r2SCAN run on interstitial hydrogen in low-density amorphous InGaZnO4 (4.75 g/cm³), hydrogen forming a hydroxyl on oxygen bound to In, Zn and In at 2.11, 2.17 and 2.62 Å, closest other O 2.54 Å from H, charge state -1 (remark: a learned potential made the glass; this method's wavenumbers just missed their lab check) finished: calculated harmonic O-H stretch frequency = 3729 1/cm, O-H bond length = 0.968 Å, QTAIM charge of H = 0.57 e